{"formula": "kesterite-type Cu2ZnGeTe4", "case": "(001) biaxial strain, ε = +1.6%", "xc": "r2SCAN", "unit-cell parameter a [Å]": 6.118, "length of lattice vector c [Å]": 11.78, "D_calc [g cm⁻³]": 5.842, "mean nearest-neighbour distance [Å]": 2.591, "distance from zinc to the closest atom in its first coordination shell [Å]": 2.648, "longest Zn–neighbour distance in the first coordination sphere [Å]": 2.648, "experiment": "unstrained Cu2ZnGeTe4 (stannite, I-42m): density = 6.067 g/cm³ (300 K, X-ray)"}
{"formula": "CuAu-ordered Ga2PAs", "xc": "PET-OMAD-S (machine-learned potential)", "remark": "without LO-TO splitting", "top zone-centre optical mode [cm^-1]": 340}
{"formula": "rutile titanium dioxide", "case": "(001) biaxial strain, ε = +1%", "xc": "PBEsol", "strain perpendicular to the (001) plane [%]": -0.623}
{"formula": "wurtzite aluminum nitride", "sg": "P63mc, No. 186", "xc": "RPBE", "lowest zone-center optical phonon frequency (negative if imaginary) [cm^-1]": 238.8}
{"formula": "InGa3Al2P6", "sg": "Cm", "xc": "r2SCAN", "D_calc [g cm⁻³]": 3.686, "mean nearest-neighbour distance [Å]": 2.372, "unit-cell parameter a [Å]": 20.28, "lattice parameter b [Å]": 3.898, "length of lattice vector c [Å]": 6.424, "∠(a, c) of the conventional cell [°]": 90.04}
{"formula": "Mn3NiN (manganese nickel nitride)", "sg": "Pm-3m, No. 221", "xc": "PET-OMat-S (machine-learned potential)", "mean atomic volume [Å^3/atom]": 11.3}
{"formula": "Cs2SrSiO4", "sg": "P-3m1, No. 164", "xc": "MACE-MPA-0 (machine-learned potential)", "remark": "without LO-TO splitting", "top zone-centre optical mode [cm^-1]": 505}
{"formula": "CdZnW2O8", "sg": "P2, No. 3", "case": "+1% axial strain in the [010] direction", "xc": "CHGNet 0.3.0 (machine-learned potential)", "mean atomic volume [Å^3/atom]": 12.5}
{"formula": "MnPtNi6", "sg": "P4/mmm, No. 123", "xc": "MACE-MPA-0 (machine-learned potential)", "c44 [GPa]": 122.9}
{"formula": "K2HfF6 (potassium hexafluorohafnate)", "sg": "C2/c, No. 15", "case": "(001) biaxial strain, ε = +2%", "xc": "PBEsol", "mean atomic volume [Å^3/atom]": 14.5}
{"formula": "CdGeS2", "sg": "I4/mcm, No. 140", "case": "(001) biaxial strain, ε = +2.4%", "xc": "rev-vdW-DF2", "D(E_F) [states/eV per atom]": 0.358, "E_strained − E_unstrained [meV atom⁻¹]": 1.804, "⟨σ_∥⟩ (tension positive) [GPa]": 0.527}
{"formula": "InGaSeTe", "sg": "P63mc, No. 186", "xc": "r2SCAN+D3(BJ)", "electron effective mass [m_0]": 0.11}